{"compound": "bare cubic TaN(100), distorted", "system": "surface Ta atom (bonded to 5 N, and to C of the adsorbate; 0.7 Å below the adsorbate-free surface's top heavy atom) beside reacted hexafluorobutadiene (split into C4F2 (on N and Ta) and 4 × F (on Ta)), coverage 0.65 per nm²", "method": "PBEsol ΔSCF on r2SCAN+rVV10 geometries", "remark": "its lab check passed, but had no case like this; the thin slab distorts; the surface is metastable, as it has a lower form; the slab is probably too thin, so it may be 0.4 eV off; other products may be lower", "tantalum 4f7/2 core-electron binding energy shift (ΔCEBE) from the same level in the substrate [eV]": -0.72}